First-principles data

With optB88-vdW//rev-vdW-DF2, we obtain for the elementary step CCCCC* → CCC* + C2* on θ-CuAl2(001) with Al termination (remark: the same calculation in rev-vdW-DF2 missed its lab check; the surface itself rearranges) an activation energy from the adsorbed reactant of 1.39 eV.
Calculations on Ti-doped tetragonal HfO2 (P42/nmc) with 6.25% of the cation sites substituted (clamped to the polar phase's (111) plane at +2% biaxial strain, in its own lowest orientation, one quasi-random Hf30Ti2O64 cell) with LDA (remark: not checked against measurements; the tetragonal cell is distorted, and is tetragonal only on average) yield a pseudocubic lattice parameter, shortest axis of 5.016 Å, an intermediate axis length of the pseudocubic unit cell of 5.027 Å and a longest edge of the pseudocubic cell of 5.132 Å.
With r2SCAN+rVV10, we obtain for CH3 adsorbate on a hydroxylated monoclinic HfO2(-111) surface with terminal and bridging OH coverages of 2.3 and 2.3 per nm², respectively (coverage 0.76 per nm², intact) an energy cost of deforming the surface to its adsorbed geometry of 0.04 eV, an energy cost of distorting the adsorbate from its free geometry to its adsorbed geometry of 0.01 eV, an interaction energy of the strained adsorbate and surface in the distortion/interaction analysis of -0.56 eV, a nonlocal dispersion component of E_ads of -0.16 eV, a zero-point vibrational energy difference upon adsorption of 0.08 eV and a highest harmonic wavenumber of the adsorbate of 3260 cm⁻¹.
With scalar-relativistic PBE0, we obtain for an isolated pair of neutral Sc and Lu atoms (lowest electronic state found, head-on collision, by centre-of-mass energy) (remark: not checked against measurements) an internuclear separation at closest approach for E = 1000 eV of 0.606 Å and an internuclear separation at closest approach for E = 3000 eV of 0.4341 Å.
Calculations on an O atom (bonded to 1 Ga and 3 Zn; 3.94 Å from the defect) at interstitial H (charge -1; as a hydroxyl; nearest metals Zn at 2.4 Å, Zn at 2.5 Å, Zn at 2.6 Å, Ga at 2.6 Å and Zn at 3.0 Å) in a-InGaZnO (In:Ga:Zn = 1:3:6) with r²SCAN (remark: such values missed their lab check; a learned potential made the glass; metals trap two of the electrons, and in HSE06 such forms are almost never as stable as charge +1; includes a lasting rearrangement of the glass) yield a ¹⁷O QCC (C_Q) of 1.59 MHz and a η (EFG) of 0.35.
With scalar-relativistic CCSD(T), we obtain for a two-atom system of uncharged Ne and Ru in free space (lowest electronic state found, classical scattering by the repulsive part of the potential, by centre-of-mass energy) (remark: not checked against measurements) a momentum-transfer cross section at 100 eV of 3.12 Å², a momentum-transfer cross section at 300 eV of 1.80 Å², a momentum-transfer cross section at 1000 eV of 0.914 Å² and a momentum-transfer cross section at 3000 eV of 0.430 Å².
Calculations on anion-substituted WZ ZnO ([Se] = 2.08% of anions) (stress-free, Zn48O47Se cell, single domain) with r2SCAN+rVV10 (remark: not checked against measurements) yield an e33 of 1.32 C/m², an e31 of -0.65 C/m², an e15 of -0.52 C/m² and a thin-film piezoelectric stress constant e31,f (clamped) of -1.34 C/m².
With DD-RSH-CAM, we obtain for O(i) in tetragonal magnesium fluoride a dNN(O–F) at q = +2 of 1.79 Å, a dNN(O–F) at q = +1 of 1.32 Å, a dNN(O–F) at q = 0 of 1.38 Å and a dNN(O–Mg) at q = -1 of 1.99 Å.
Calculations on the (N(C) + Vac(C)) complex in 3C-silicon carbide (F-43m) (3C polytype, charge 0, spin 1/2, about Cs symmetry, nucleus: Si with 3 C at 1.87 to 1.92 Å and 1 Si at 2.64 Å, with the most spin, mean of 2 alike) with DD-PBE0 on HSE06 geometries yield a Voronoi spin population of the atom of 0.216 electrons.
Calculations on a free-standing (101) film of 8 cation layers cut from polar orthorhombic (Pca21) Hf0.5Zr0.5O2 (polar axis c, Hf and Zr in alternate planes, with 1 × (O replaced by 2 F) on each face per 37 Å² cell) with r2SCAN+rVV10 (remark: not checked against measurements; it may have no barrier to the lower form; only metastable) yield a projection of the mid-slab polar displacement onto its bulk direction, normalized by the bulk magnitude of 52 %, an abs. IP polar displacement, cations vs. anions, film center of 0.157 Å and a u_cation − u_anion at the slab center, projected on the normal pointing to the positive face of 0.055 Å.
Calculations on the aqueous equilibrium [Ca(H2PO4)(H2O)7]⁺ ⇌ [Ca(HPO4)(H2O)7] + H⁺ (ligand, in any protonation state: phosphate) with LC-ωPBE-D3(BJ)/SMD//B3LYP-D4 with no outer waters and a literature proton hydration energy (remark: the same calculation in ωB97M-V/SMD missed its lab check; the method's mean absolute error on like measurements is 4.1 log units) yield a −log₁₀ Ka (T = 25 °C) of 7.5.
With r2SCAN+rVV10, we obtain for wz-AlN with a cation-site La concentration of 33.3% ((0001) film at +3% biaxial strain, one quasi-random Al32La16N48 cell) a mean Z*⊥(Al), perpendicular to c of 2.65 e, a mean Z*33 of Al (3 ∥ c) of 2.73 e, a mean Z*⊥(La), perpendicular to c of 3.80 e, a mean Z*33 of La (3 ∥ c) of 3.97 e, a mean Z*⊥(N), perpendicular to c of -3.03 e and a mean Z*33 of N (3 ∥ c) of -3.14 e.
Calculations on an additional Sb atom in F-doped silica glass (SiOF) with 7% F (charge +3, Fermi level at mid-gap, mean over cells' lowest sites) with r2SCAN+rVV10 on r2SCAN geometries (remark: not checked against measurements; the glass is a bond-switching model) yield a solution energy relative to bulk Sb of 7.70 eV and a dissolution energy with respect to a free Sb atom of 4.91 eV.
With r²SCAN, we obtain for an O atom (bonded to 3 Ga; 3.06 Å from the defect) at an O vacancy holding two H (charge +2; as one H on metal and a hydroxyl; the missing O was bonded to 4 Ga; nearest metals Ga at 1.8 Å, Ga at 2.1 Å, Ga at 2.2 Å, Ga at 2.4 Å and Ga at 3.3 Å) in amorphous Ga2O3 (remark: not checked against measurements; a learned potential made the glass; without the cell's charged background, about 0.2 eV higher per unit of positive charge; with the core hole its sign may differ) an initial-state O 1s core-level binding energy shift relative to the O average in the defect-free film of 0.49 eV and a ΔEB(O 1s, initial state) with respect to the same site in the defect-free cell of 0.51 eV.
With LAK on r2SCAN geometries, we obtain for an O atom (bonded to 1 In and 2 Zn; 3.58 Å from the defect) at interstitial H (charge +1; as a hydroxyl; nearest metals Zn at 2.5 Å, In at 2.5 Å, Ga at 2.6 Å, Zn at 2.7 Å and Zn at 3.0 Å) in a-InGaZnO (In:Ga:Zn = 5:1:6) (remark: such values missed their lab check; a learned potential made the glass; includes a lasting rearrangement of the glass) a ¹⁷O QCC (C_Q) of -4.82 MHz.
With r²SCAN, we obtain for an O atom (bonded to 3 In at 2.06 to 2.25 Å) in a-InGaZnO (In:Ga:Zn = 4:2:3) (defect-free, quenched sample 6) (remark: such values missed their lab check; a learned potential made the glass) a ¹⁷O QCC (C_Q) of -4.41 MHz and a η (EFG) of 0.74.